DFT results

| Crystal | Case | Functional | Remark | First-neighbour distance of C [angstrom] | Coordination of C |
|---|---|---|---|---|---|
| an extra C atom in amorphous Ti35Si22N43 | mean over cells, at the highest saddle of the easiest endless path | r2SCAN | a learned potential made the glass | 1.81 | 3 |